With PET-OMat-S (machine-learned potential), we obtain for Ni2CoSi6 [I4/mmm, No. 139] an enthalpy of formation of -0.41 eV/atom.

Calculations on SnHfS3Se [Cm, No. 8] with DFT-PBE (remark: doubtful: it includes the strain energy of another functional's geometry) yield an enthalpy of formation of -0.86 eV/atom.

Calculations on MoTa [Cmmm, No. 65] with PET-OMAD-S (machine-learned potential) yield an enthalpy of formation of -0.09 eV/atom.

Calculations on chalcopyrite TlCuSe2 with PET-OMat-S (machine-learned potential) yield an enthalpy of formation of -0.23 eV/atom. Measurements on it find a formation enthalpy of -97.91 kJ/mol (298 K, EMF).